Calculated properties

- La₂GeI₂ (space group No. 164), nanosheet, 1-layer slab: HISS conduction band minimum below the vacuum level 4.47 eV
- (001)-oriented Ta₆WMo₅ surface (space group No. 71), 13.5-Å-thick slab: HSE calculated bandgap energy 0.00 eV
- SrLaIr₂Ga₂ (space group No. 164), Ru-for-Ir substitution (Ru_{Ir}), 1/8 substitution: MACE-MPA-0 (machine-learned potential) substitution energy 1.05 eV
- K₂CdO₂ (space group No. 60): DSH calculated largest Eg near the Fermi energy 4.391 eV, calculated energy of the lowest unoccupied state relative to the highest occupied state 4.391 eV
- GaGeSb (space group No. 164), Si-for-Ge substitution (Si_{Ge}), 1/8 substitution: r2SCAN+SOC DOS within ~0.4 eV of EF 0.067 states/eV per atom
- (112̄0)-oriented RbGeSbBr₆ surface (space group No. 149), 10.8-Å-thick slab: r²SCAN (remark: doubtful: it includes the strain energy of another functional's geometry) surface energy σ 0.11 J/m²
- Y8PtSe3S4 (space group R-3m), neutral Se vacancy, 32-atom cell, from the pure elements: GGA-PBEsol formation enthalpy 3.91 eV
- Zr₇C₂N₅ (space group No. 2), S-for-N substitution (S_{N}) (site 1 of 3), 1/10 substitution: LDA (remark: doubtful: it includes the strain energy of another functional's geometry) substitution energy 2.23 eV